[DFT-r2SCAN] calcite-type InBO3 (space group R-3c), neutral B vacancy (V_B), 40-atom cell: net spin magnetization integrated over the cell = 3 μ_B
[revPBE] hexagonal GaInO3, neutral Ga vacancy (V_Ga), 30-atom cell: net spin magnetization integrated over the cell = 3 μ_B, largest atomic spin magnetic moment = 0.531 μ_B
[DFT-PBEsol] galena (PbS) (space group Fm-3m), neutral Pb antisite on the S site (Pb_S), 54-atom cell (remark: doubtful: the moment doesn't fit the electron count, so bands are partly filled on this k-mesh): net spin magnetization integrated over the cell = 1 μ_B, largest atomic spin magnetic moment = 0.179 μ_B
[PBE+D3(BJ)] InGa2AlO6 (space group R3), neutral Ga vacancy (site 1 of 2), 40-atom cell: net spin magnetization integrated over the cell = 2.999 μ_B, largest atomic spin magnetic moment = 0.382 μ_B
[WC] SiC (space group Cm), Si-site Sb (Sb_Si) (site 3 of 4), 1 in 16: net spin magnetization integrated over the cell = 0.999 μ_B, largest atomic spin magnetic moment = 0.093 μ_B
[RPBE] KAs4O6Cl (space group P6/mmm), As-site Ge (Ge_As), 1 in 12: net spin magnetization integrated over the cell = 1 μ_B, largest atomic spin magnetic moment = 0.435 μ_B
[DFT (LDA)] AlAs, neutral As vacancy (V_As), 32-atom cell (remark: doubtful): net spin magnetization integrated over the cell = 0.248 μ_B, largest atomic spin magnetic moment = 0.043 μ_B
[LDA+U] delafossite RhCuO2 (space group R-3m), Rh-site Pb (Pb_Rh), 1 in 7 (remark: doubtful): net spin magnetization integrated over the cell = 0.283 μ_B, largest atomic spin magnetic moment = 0.023 μ_B
[DFT-PBEsol] ZnHg2Mg2Te5 (space group Cm), neutral Hg vacancy (V_Hg) (site 1 of 2), 30-atom cell (remark: doubtful: the moment doesn't fit the electron count, so bands are partly filled on this k-mesh): net spin magnetization integrated over the cell = 0.532 μ_B, largest atomic spin magnetic moment = 0.069 μ_B
[DFT-PBEsol] γ-WO3, neutral O vacancy (V_O) (site 2 of 6), 32-atom cell (remark: doubtful: the moment doesn't fit the electron count, so bands are partly filled on this k-mesh): net spin magnetization integrated over the cell = 0.599 μ_B, largest atomic spin magnetic moment = 0.067 μ_B
[r2SCAN+rVV10] NaV3O8 (space group P21/m), Hf substituting for V (5-fold site), 16.7% Hf: net spin magnetization integrated over the cell = 1 μ_B, largest atomic spin magnetic moment = 0.573 μ_B
[DFT-PBEsol] Ga3In3As4Sb2 (space group P3m1), Sb-site Ge (Ge_Sb) (next to 4 Ga), 1 in 6 (remark: doubtful): net spin magnetization integrated over the cell = 0.142 μ_B, largest atomic spin magnetic moment = 0.008 μ_B
[HSEsol] NiAs-type CrTe, Te-site Br (Br_Te), 5.56% Br: net spin magnetization integrated over the cell = 73 μ_B, largest atomic spin magnetic moment = 4.087 μ_B
[DFT-r2SCAN] rock-salt BaO, O-site Cl (Cl_O), 1 in 16 (remark: doubtful: the moment doesn't fit the electron count, so bands are partly filled on this k-mesh): net spin magnetization integrated over the cell = 0.767 μ_B, largest atomic spin magnetic moment = 0.009 μ_B
[DFT-PBEsol] 2H-MoS2, Mo-site Re (Re_Mo), 1 in 8 (remark: doubtful): net spin magnetization integrated over the cell = 0.000 μ_B, largest atomic spin magnetic moment = 0.000 μ_B
[DFT-r2SCAN] Al3Ga3As4Bi2 (space group Cm), neutral Ga antisite on the As site (Ga_As) (site 2 of 2), 48-atom cell (remark: doubtful): net spin magnetization integrated over the cell = 0.250 μ_B, largest atomic spin magnetic moment = 0.025 μ_B
[DFT (LDA)] rutile GeO2 (space group P4_2/mnm), neutral Ge vacancy (V_Ge), 24-atom cell (remark: doubtful: the moment doesn't fit the electron count, so bands are partly filled on this k-mesh): net spin magnetization integrated over the cell = 3.656 μ_B, largest atomic spin magnetic moment = 0.359 μ_B
[DFT-PBE] Cd5S3Se2 (space group Cm), Se-site Bi (Bi_Se) (site 2 of 2), 25% Bi (remark: doubtful): net spin magnetization integrated over the cell = 0.329 μ_B, largest atomic spin magnetic moment = 0.067 μ_B
[r2SCAN+rVV10] SnSi5C6 (space group C2), neutral interstitial C (C_i), 36-atom cell: net spin magnetization integrated over the cell = 2 μ_B, largest atomic spin magnetic moment = 0.425 μ_B
[DFT (LDA)] InN, neutral In vacancy (V_In), 36-atom cell: net spin magnetization integrated over the cell = 2.985 μ_B, largest atomic spin magnetic moment = 0.745 μ_B
[r2SCAN+D3(BJ)] Bi3SbS2Te4 (space group Cm), neutral Te-on-Bi antisite (site 1 of 3), 30-atom cell (remark: doubtful): net spin magnetization integrated over the cell = 0.334 μ_B, largest atomic spin magnetic moment = 0.084 μ_B
[r2SCAN+rVV10] Al2O3 (space group R3m), Al-site Zn (Zn_Al) (6-fold site), 1 in 14: net spin magnetization integrated over the cell = 1 μ_B, largest atomic spin magnetic moment = 0.114 μ_B
[rSCAN] Zn2CdMg3O6 (space group P3m1), O-site N (N_O) (site 2 of 6), 16.7% N (remark: doubtful): net spin magnetization integrated over the cell = 1 μ_B, largest atomic spin magnetic moment = 0.630 μ_B
[PBE+D3(BJ)] Ga2TeSe (space group P-6m2), Ga-site Cd (Cd_Ga) (next to 1 Ga and 3 Te), 1 in 16 (remark: doubtful): net spin magnetization integrated over the cell = 0.309 μ_B, largest atomic spin magnetic moment = 0.012 μ_B